DFT results

HSE06 run on germanium (Ge), interstitial titanium (Ti_i) (remark: a lower state may be missing; a charge may not be stable; a further charge may be stable; this method missed its lab check) finished: highest stable charge = 2 e
r2SCAN+rVV10 with HSE06 band edges run on wurtzite cadmium monosulfide (space group P6_3mc), chromium at the cadmium position (Cr_Cd) (remark: this method missed its lab check) finished: highest stable charge = 2 e, lowest stable charge = 0.00 e
r2SCAN with HSE06 band edges run on zinc-blende GaP (space group F-43m), Sn on Ga's site (remark: a further charge may be stable; this method missed its lab check) finished: highest stable charge = 1 e, lowest stable charge = 0.00 e
r2SCAN with HSE06 band edges run on ordered Sc0.125Al0.875N (space group Cm), silicon at the nitrogen position (Si_N), chemically ordered alloy, 2a site, 4 Al neighbors, mean bond length 1.94 Å (remark: this method missed its lab check) finished: highest stable charge = 5 e, lowest stable charge = -1 e